First-principles data

r2SCAN+rVV10 gives Si₀.₅₈Sr₀.₃₅Ba₀.₀₇O₁.₅₈ glass (remark: a learned potential made the glass) a mass density of 3.455 g cm⁻³, a modulus of elasticity in tension of 55.1 GPa, an average cation CN of 5.20, an average distance between bonded atoms of 2.185 Å and an energy of formation ΔEf of -3.16 eV/atom.

r2SCAN+rVV10 predicts that amorphous Ta75Nb15Al10 oxide (remark: a learned potential made the glass) has a mass density of 6.739 g cm⁻³, a modulus of elasticity in tension of 89.6 GPa, an average cation CN of 5.50, an average distance between bonded atoms of 1.949 Å and an energy of formation ΔEf of -3.01 eV/atom.

r2SCAN+rVV10 predicts that amorphous In51Zn38Hf11 oxide (remark: a learned potential made the glass) has a mass density of 6.861 g cm⁻³, a modulus of elasticity in tension of 109 GPa, an average cation CN of 5.17, an average distance between bonded atoms of 2.098 Å and an energy of formation ΔEf of -1.96 eV/atom.

r2SCAN+rVV10 gives As₀.₃₇Se₀.₃₄Te₀.₂₉ glass (remark: a learned potential made the glass) a mass density of 4.904 g cm⁻³, a modulus of elasticity in tension of 17.1 GPa, an average CN of 2.39, an average distance between bonded atoms of 2.534 Å and an energy of formation ΔEf of 0.0303 eV/atom.

r2SCAN+rVV10 gives Sb₀.₅₅Te₀.₄₅ glass (remark: a learned potential made the glass) a mass density of 6.010 g cm⁻³, a modulus of elasticity in tension of 25.6 GPa, an average CN of 2.78, an average distance between bonded atoms of 2.914 Å and an energy of formation ΔEf of 0.0382 eV/atom.

r2SCAN+rVV10 gives amorphous Hf55Si45 oxide (remark: a learned potential made the glass) a mass density of 5.913 g cm⁻³, a modulus of elasticity in tension of 95.1 GPa, an average cation CN of 5.09, an average distance between bonded atoms of 1.926 Å and an energy of formation ΔEf of -3.33 eV/atom.

r2SCAN+rVV10 predicts that Te₀.₇₄In₀.₁₈Ga₀.₀₈ glass (remark: a learned potential made the glass) has a mass density of 5.662 g cm⁻³, a modulus of elasticity in tension of 22.8 GPa, an average CN of 3.03, an average distance between bonded atoms of 2.825 Å and an energy of formation ΔEf of -0.170 eV/atom.

r2SCAN gives amorphous W74N21Al5 (remark: a learned potential made the glass) a mass density of 16.19 g cm⁻³ and an energy of formation ΔEf of 0.170 eV/atom.